Calculations on Fe7Al [I4/mmm] (+3.6% biaxial strain in the (001) plane) with DFT-PBEsol yield a net moment of 1.92 μB/atom.